Calculations on an In atom (bonded to 5 O; 3.48 Å from the defect) at interstitial H (charge -1; as H on metal; nearest metals Ga at 1.6 Å, In at 2.5 Å, In at 2.7 Å, Ga at 3.2 Å and Ga at 3.3 Å) in amorphous In-Ga-Zn oxide (In:Ga:Zn = 3:2:1) with HSE06 on r2SCAN geometries (remark: such values missed their lab check, which had only other elements; a learned potential made the glass; usually not the lowest form at this charge; includes a lasting rearrangement of the glass) yield a ¹¹⁵In quadrupolar coupling constant C_Q of -199 MHz.
With harmonic transition-state theory on RPBE//rev-vdW-DF2, we obtain for the Langmuir–Hinshelwood step MoO₂Cl₂* + Zn* → MoO₂Cl* + ZnCl* on the (110) surface of Mo precovered with 14.3 Zn per nm² (lateral cell area: 1.12 nm²) (remark: the barrier may be too low, as DFT didn't follow the whole path; DFT didn't follow the whole path; may be too fast, as any rise to the separated fragments isn't counted) a common logarithm of the rate constant of the forward reaction in s⁻¹ per site, at 200 °C and unit coverages of 11.1, a common logarithm of the rate constant of the forward reaction in s⁻¹ per site, at 300 °C and unit coverages of 11.3 and a common logarithm of the rate constant of the forward reaction in s⁻¹ per site, at 400 °C and unit coverages of 11.4.
With rev-vdW-DF2//r2SCAN+rVV10, we obtain for tBuNH2 adsorbed on amorphous Al2O3 with 7.2 OH per nm² (molecular adsorbate, areal density 0.90 nm⁻²) (remark: not checked against measurements; one small patch, and a learned potential made the glass; the surface is metastable, as it has a lower form) an adsorption energy E_ads (negative = exothermic) of -1.34 eV.
With HSE06, we obtain for a substitutional S dopant (SSi) in diamond cubic Si in Fd3̄m (net magnetization 0 μB (q = +2), 1 μB (q = +1)) (remark: such values missed their lab check) a lattice relaxation energy in charge state +2, starting from the relaxed structure of charge state +1 of 0.03 eV, a mean number of phonons emitted (Huang–Rhys factor) on relaxing in charge state +2 from the charge +1 geometry of 0.78, an effective phonon frequency ħΩ for charge state +2 in the +2/+1 configuration coordinate diagram of 36 meV, a lattice relaxation energy in charge state +1, starting from the relaxed structure of charge state +2 of 0.03 eV, a mean number of phonons emitted (Huang–Rhys factor) on relaxing in charge state +1 from the charge +2 geometry of 0.78 and an effective phonon frequency ħΩ for charge state +1 in the +2/+1 configuration coordinate diagram of 36 meV.
With HSE06, we obtain for an O vacancy (charge +1; the missing O was bonded to 3 Ga; nearest metals Ga at 2.0 Å, Ga at 2.0 Å, Ga at 2.4 Å, In at 3.4 Å and Ga at 3.7 Å) in amorphous indium gallium oxide with an atomic In:Ga ratio of 1:1 (remark: not checked against measurements; a learned potential made the glass; it may ionize in a larger cell) an excess energy over the mean of the next higher and next lower charge states (positive means never the ground state) of 1.26 eV.
With scalar-relativistic r2SCAN, we obtain for an isolated system of one neutral copper atom and one neutral tin atom (lowest-lying state found, unrestricted orbitals) a S² expectation value at an internuclear distance of 0.3 Å of 0.76, a S² expectation value at an internuclear distance of 0.35 Å of 0.75, a S² expectation value at an internuclear distance of 0.4 Å of 0.75, a S² expectation value at an internuclear distance of 0.45 Å of 0.76, a S² expectation value at an internuclear distance of 0.5 Å of 0.76 and a S² expectation value at an internuclear distance of 0.6 Å of 0.76.
Calculations on the gas-phase dissociation V(iPr)Cl3 → VCl3 + iPr with ωB97M-V//ωB97X-D3(BJ) (remark: not checked against measurements) yield an energy required to break the bond at T = 0 K of 1.54 eV.
Calculations on a C atom (in C4H8O; bonded to 3 H and C) of reacted butanal (inserted into a surface Si-N bond) on a-Si₃N₄ surface at coverages of 4.3 nm⁻² for NH₂ and 4.3 nm⁻² for NH (θ = 0.86 nm⁻²) with PBEsol ΔSCF on r2SCAN+rVV10 geometries (remark: its lab check passed, but had no case like this; one small patch, and a learned potential made the glass; the surface is metastable, as it has a lower form; other products may be lower) yield a BE(C 1s) relative to E_vac of the surface prior to adsorption (single-line experimental calibration) of 289.56 eV.
Calculations on ZrO₂:(La,Ta) in the polar Pca2₁ phase, on 6.25% and 6.25% of cation sites respectively ((001)-oriented film at +2% biaxial strain, single Zr₂₈La₂Ta₂O₆₄ special quasirandom structure) with r2SCAN+rVV10 (remark: not checked against measurements) yield a mean static dielectric constant at fixed strain of 30.4, an out-of-plane static dielectric constant at fixed strain of 32.3, an orientationally averaged ε∞ of 5.05, a static k value along the long a-axis at fixed strain of 23.5, an ε22(0), electronic plus ionic, at fixed strain of 35.4 and a static k value along the polar c axis at fixed strain of 32.3.
With HSE06-D3(BJ)//r2SCAN+rVV10, we obtain for the reaction PH2(tBu) → PH(tBu)* + H* (PH2(tBu) = (tert-butyl)phosphine) on OH-terminated amorphous HfO₂ (6.7 OH nm⁻²) (slab cell with a surface area of 1.19 nm²) (remark: r2SCAN+rVV10 missed its lab check on barriers; from a constrained structure, not a true saddle; one patch of a glass that a learned potential made) a surface reaction barrier starting from the adsorbed state of 2.02 eV and an apparent activation energy relative to the separated reactants of 0.80 eV.
With r2SCAN+rVV10//rev-vdW-DF2, we obtain for H₂O adsorbed on the Si-terminated (101̄1) surface of hexagonal MoSi₂ (remark: the same calculation in rev-vdW-DF2 missed its lab check) an E_ads (negative if bound) of -0.52 eV.
With rev-vdW-DF2, we obtain for an overlayer of N(CH₃)₂ on Si-terminated CoSi₂(111) (lateral cell area: 1.12 nm²) (remark: the surface itself rearranges; at best metastable in rev-vdW-DF2; a forced packing, past saturation) a Φ(θ = 7.2 nm⁻²) of 3.16 eV and a mean net charge per adsorbate from Bader analysis, coverage 7.2 per nm² of -0.72 e.
Calculations on an m-ZrO₂ (1̄01) slab in vacuum (P21/c, 8 cation layers) (adsorbate density 3 NH₃/35 Å² on each face) with LDA on r2SCAN+rVV10 geometries (remark: not checked against measurements; some molecules are loosely bound and turn easily; sensitive to the arrangement of H) yield an absolute difference in E_vac between the top and bottom surfaces of 0.40 eV.
Calculations on the aqueous cleavage of the Si-O bond of Si(OH)3-OSi(OH)3 (a cluster model of SiO2) by HF2⁻ with NH4⁺ (3 further explicit waters, etchant at 1 mol/L, its parts already together, associative path) with ωB97M-V/C-PCM//B3LYP-D4 (remark: this method missed its lab check) yield an activation free energy at 25 °C (largest rise from the reactants or any earlier minimum) of 39.7 kJ mol⁻¹ and a log10 of the pseudo-first-order Eyring rate constant per bond in s⁻¹ at 25 °C and 1 mol/L preassociated etchant of 5.8.
With r2SCAN-D4//ωB97X-D3(BJ), we obtain for the gas-phase dissociation RuI(CO)2 → Ru(CO)2 + I (remark: not checked against measurements) an energy required to break the bond at T = 0 K of 2.95 eV.
Calculations on the reaction Ni(Cp)* → Ni(cyclo[CCHCHCHCH])* + H* on Al/Ni-terminated NiAl(110) precovered with 3.2 I per nm² (0.94 nm² cell) with harmonic transition-state theory on rev-vdW-DF2 (remark: this method missed its lab check on clean surfaces' barriers; the barrier may be too high, as the path starts above the reactants' lowest state) yield a log10 of the forward rate constant in s⁻¹ at 200 °C of -6.9, a log10 of the forward rate constant in s⁻¹ at 300 °C of -3.5, a log10 of the forward rate constant in s⁻¹ at 400 °C of -1.1 and a log10 of the reverse rate coefficient in s⁻¹ per surface site at 300 °C, for unit coverages of the reacting species of 4.3.
Calculations on Cl substituting for O (ClO) in bixbyite In₂O₃ (charge state +1, free-carrier scattering neglected, defect concentration 1 × 10²⁰ cm⁻³) with PBEsol (partly with r2SCAN force constants) + T-matrix and Boltzmann transport (remark: the same calculation in r2SCAN missed its lab check on dopants that give free carriers; the defect's scattering is probably a little low) yield a mean defect scattering rate of 0.5 THz phonons of 0.021 ns⁻¹, a mean defect scattering rate of 1 THz phonons of 0.36 ns⁻¹, a mean defect scattering rate of 1.5 THz phonons of 2.6 ns⁻¹, a mean defect scattering rate of 2 THz phonons of 21 ns⁻¹, a mean defect scattering rate of 3 THz phonons of 47 ns⁻¹ and a mean defect scattering rate of 4 THz phonons of 45 ns⁻¹.
Calculations on gaseous SnCl4(OMe2)⁺ (doublet, in loosely held pieces, cation of: tetrachloro(dimethyl ether)tin) with ωB97X-D3(BJ) yield a zero-point vibrational energy of 2.248 eV.
Calculations on interstitial hydrogen close to the interface between Al₂SiO₅ and GaN(0001) (5.1 Å into the GaN from interface 2, the N face, (000-1), of GaN against Al2SiO5, bonded to 1 Ga + 1 N at charge +1, bonded to 3 Ga at charge -1) with HSE06 (remark: one site in one model; this method missed its lab check) yield a Fermi contact coupling of 1H at the atom carrying the most spin, charge state 0 of 1176.8 MHz.
Calculations on Re substituting for Al (ReAl) in 2H-AlN (300 K, defect conc. 1E20/cm3, q = +2, 2 unpaired e⁻, relaxation-time approx., excl. free-carrier scattering) with PBEsol (partly with r2SCAN force constants) + T-matrix and Boltzmann transport (remark: the same calculation in r2SCAN missed its lab check on dopants that give free carriers; the defect's scattering is probably a little low; leaves out scattering by the defect's spin or reorientation) yield a 50% accumulation frequency of the lattice thermal conductivity of 6.6 THz and a phonon mean free path at 50% cumulative thermal conductivity of 42 nm.
With RPBE + defect scattering theory, we obtain for Ru substituting for Rh (RuRh) in RhAl in Pm3̄m (remark: not checked against measurements) a residual resistivity increase per at.% of defects, dilute limit of 1.02 μΩ cm per at.%.
Calculations on CH3CH2CH3 adsorbed on Co(0001) with detailed balance with unit sticking on optB88-vdW//rev-vdW-DF2 (remark: the same calculation in rev-vdW-DF2 missed its lab check on binding energies) yield a log10 of the desorption rate constant in s⁻¹ at 200 °C of 10.9, a log10 of the desorption rate constant in s⁻¹ at 300 °C of 11.6 and a log10 of the desorption rate constant in s⁻¹ at 400 °C of 12.0.
With harmonic transition-state theory on optB88-vdW//rev-vdW-DF2, we obtain for the reaction H2* + Br* → HBr* + H* on Si-terminated C54-TiSi2(111) (remark: the same calculation in rev-vdW-DF2 missed its lab check on barriers; DFT didn't follow the whole path) a common logarithm of the rate constant of the forward reaction in s⁻¹ per site, at 200 °C and unit coverages of -0.2, a common logarithm of the rate constant of the forward reaction in s⁻¹ per site, at 300 °C and unit coverages of 1.4, a common logarithm of the rate constant of the forward reaction in s⁻¹ per site, at 400 °C and unit coverages of 2.6 and a log10 of the reverse rate coefficient in s⁻¹ per surface site at 300 °C, for unit coverages of the reacting species of 10.6.
Calculations on the second transition state in the aqueous cleavage of the Ga-N bond of GaCl2(H2O)-NH2 (a cluster model of GaN) by HCl (3 further explicit waters, etchant at 1 mol/L, its parts already together, a path on which the metal first binds the new group; at this point: Ga-N breaks and H transfer) with B3LYP-D4/C-PCM yield a distance between the central Ga and the leaving N of 2.838 Å and an imaginary frequency magnitude of 155 cm^-1.